DFT results

PBEsol+DMFT predicts that a (112̄0)-oriented CoRu₂Mo surface (P6̄m2, no. 187) (film thickness 4.0 Å) has a largest paramagnetic-state d-shell local moment at long times of 1.255 Bohr magnetons, a maximum equal-time d-shell moment of 1.803 Bohr magnetons and an effective mass enhancement of 2.634.